First-principles data

According to r2SCAN+rVV10, orthorhombic BGa₂N₃ (No. 38) (remark: doubtful: the cell and its end members may not have kept one structure) has an energy of mixing from BN and GaN in the P-6m2 structure of 73.17 meV/atom.